First-principles data

Na₃YSc₂Te₆ in C2/m by r2SCAN+rVV10 shifted to the HSE06 gap → theoretical optical absorption onset relative to E_g 0.78 eV, direct optical absorption onset E_onset at 10 μm⁻¹ 2.46 eV, direct-transition absorption coefficient α(589 nm) 0.00 per μm, limiting efficiency of a 0.5-micrometre-thick solar cell based on the direct absorption spectrum 9.6 %
V₃S₄ in P6₃/m by r2SCAN → largest sphere-integrated spin magnetic moment 1.71 Bohr magnetons
Hf₂FeCoPt₂Al₂ in P-4m2 by r2SCAN → total magnetic moment per atom 0.20 μB/atom
Zr6ZnSn in Pm-3 by r2SCAN → occupation n_5p per Sn atom 3.0, centroid of the occupied Sn 5p PDOS (E_F = 0) -3.09 eV
Ba₃Lu₂UO₉ in P-3m1 by r2SCAN+SOC → valence-band spin splitting 0.00 meV, linear-in-k valence-band spin-splitting parameter 0.00 eV Å, CB spin splitting 0.00 meV, conduction band spin splitting parameter α_c 0.00 eV Å
RbLaP4O12 in P21 by r2SCAN → abs(C_Q) for La 26.7 MHz, highest La NQR frequency 5.63 MHz
Mo₄Fe₃ in P6/mmm by r2SCAN+SOC → Fe orbital moment for magnetization along the c axis 0.089 Bohr magnetons, m_L(Fe) with spins along the a direction 0.055 Bohr magnetons
Fe₂CoAlC in P4/mmm by r2SCAN → plasma energy ħω_p 2.54 eV, rms Fermi velocity ⟨v_F²⟩^(1/2) 2.12 ×10⁵ m/s, λ × ρ_0 17.4 ×10⁻¹⁶ Ω m², minimum plasma energy ħω_p 2.15 eV, largest principal plasma frequency 2.71 eV, ρλ product along the best axis 15.5 ×10⁻¹⁶ Ω m²
Co₅Rh in Amm2 by r2SCAN → occupation n_3d per Co atom 7.7, centroid of the occupied Co 3d PDOS (E_F = 0) -2.70 eV, occupation n_4d per Rh atom 8.4, centroid of the occupied Rh 4d PDOS (E_F = 0) -3.22 eV
C₁₀H₁₀BrO₅P in P-1 by r2SCAN+rVV10 → electron effective mass for density of states calculations 7.9 m_0, electron effective density of states (Nc) at room temperature 5.5e+20 cm⁻³, spacing of the two lowest CBs 0.18 eV, hole mass 4.2 m_0, m_dh* 4.5 m_0, effective density of states in the valence band at room temperature 2.4e+20 cm⁻³
TiGe2F8 in C2/m by r2SCAN+U+rVV10 → effective mass of electrons 16.00 m_0
ZrPd₁₅Sn₄ in P4/mmm by r2SCAN → ε_2 at 0.5 eV excluding the intraband (Drude) term 42, ε_2 at 0.75 eV excluding the intraband (Drude) term 50, ε_2 at 1 eV excluding the intraband (Drude) term 40, ε_2 at 1.25 eV excluding the intraband (Drude) term 42, ε_2 at 1.5 eV excluding the intraband (Drude) term 47, ε_2 at 2 eV excluding the intraband (Drude) term 33
KCaAcCl₆ in P-31c by r2SCAN+rVV10 → abs(C_Q) for Cl 5.58 MHz, highest Cl NQR frequency 2.81 MHz
Zr₇Rh₃ in P6₃mc by r2SCAN → unscreened Drude plasma energy 1.83 eV, lowest unscreened intraband plasma energy over electric-field directions 1.61 eV, energy of the lowest plasmon mode 15.45 eV, −ε′/ε″ (633 nm) 0.15, solar absorptance at zero transmittance 39 %, T_lum (film thickness 10 nm) 22 %
CaFePoO6 in P-31c by r2SCAN+U → site-resolved magnetic moment (Fe) 3.35 Bohr magnetons
K₂ZnHfO₄ in I-4 by r2SCAN → effective mass of holes in the a–b plane 2.1 m_0
LiAmF₄ in I4₁/a by r2SCAN → theoretical E_g 0.99 eV
HTeSe₂ in C2/m by r2SCAN+rVV10 → ε_2 at 0.5 eV excluding the intraband (Drude) term 20, ε_2 at 0.75 eV excluding the intraband (Drude) term 13, ε_2 at 1 eV excluding the intraband (Drude) term 6.0, ε_2 at 1.25 eV excluding the intraband (Drude) term 4.4, ε_2 at 1.5 eV excluding the intraband (Drude) term 5.6, ε_2 at 2 eV excluding the intraband (Drude) term 5.2
alpha-AgGaO2 in R-3m by r2SCAN → stiffness coefficient c11 259 GPa, stiffness coefficient c12 94.6 GPa, stiffness coefficient c13 79.6 GPa, stiffness coefficient c33 449 GPa, stiffness coefficient c44 13.3 GPa, stiffness coefficient c14 2.6 GPa
Mg₂Ga₈Al in P4/mmm by r2SCAN → occupation n_4s per Ga atom 1.2, centroid of the occupied Ga 4s PDOS (E_F = 0) -5.78 eV, occupation n_4p per Ga atom 2.1, centroid of the occupied Ga 4p PDOS (E_F = 0) -3.91 eV, occupation n_3p per Al atom 2.0, centroid of the occupied Al 3p PDOS (E_F = 0) -4.52 eV
YNiF6 in P-1 by r2SCAN+U → stiffness coefficient c44 25.6 GPa, stiffness coefficient c55 42.6 GPa, stiffness coefficient c66 24.8 GPa, stiffness coefficient c14 -16.7 GPa, stiffness coefficient c15 -14.7 GPa, stiffness coefficient c16 1.3 GPa
Rb₂UPuSe₆ in Fm-3m by r2SCAN+rVV10 → theoretical band gap in the presence of spin-orbit coupling 0.00 eV
SrCuInSe₃ in P2₁/m by HSE06 → theoretical minimum direct band gap 1.16 eV, theoretical band gap in the presence of spin-orbit coupling 1.16 eV
Cu₂SnP₂ in P-3m1 by r2SCAN → average volume per atom 16.8 Å^3/atom
Ti10GeSb6 in P-31m, 121Sb Mössbauer spectrum by r2SCAN → Sb IS vs. InSb 1.97 mm/s, Sb Mössbauer quadrupole coupling constant e²qQ -4.39 mm/s, EFG V_zz (Sb) 10.0 ×10²¹ V/m², (V_xx − V_yy)/V_zz at the Sb site 0.83
CoZrBr₆ in C2/c by HSE06 → theoretical E_g 3.50 eV
LiCu₃MnSe₄ in P-43m by r2SCAN → real part of the dielectric function at 633 nm 4.3, Im(ε) at 633 nm 1.5
Ca₂Mg₅Pt₃ in Cmc2₁ by r2SCAN → minimum Mg–Pt interatomic distance 2.65 Å, minimum Ca–Pt interatomic distance 2.91 Å
AgHgBr3 in Cmc21 by r2SCAN+rVV10 → m_dh* 2.3 m_0, effective density of states in the valence band at room temperature 9e+19 cm⁻³, E(VB) − E(VB−1) 0.17 eV
Mn₃As in I4mm by r2SCAN → occupation n_3d per Mn atom 5.7, centroid of the occupied Mn 3d PDOS (E_F = 0) -2.75 eV, occupation n_4s per As atom 1.7, centroid of the occupied As 4s PDOS (E_F = 0) -12.35 eV, occupation n_4p per As atom 4.1, centroid of the occupied As 4p PDOS (E_F = 0) -4.80 eV
LaMgCo₂ in Amm2 by r2SCAN → total magnetic moment per atom 0.00 μB/atom
quaternary Heusler MnFeCoGe by r2SCAN → logarithmic derivative of the magnetic moment with respect to volume 1.12, K 200 GPa